monoclinic NaSbS₂ (space group C2/c, no. 15) (starting from the C2/c structure) was studied in DFT-r2SCAN, where its shortest distance from Na to another atom equals 2.915 Å.